DFT results

[hybrid DFT (HSE06)] AsCdHRb2 [#11]: computed band gap = 2.08 eV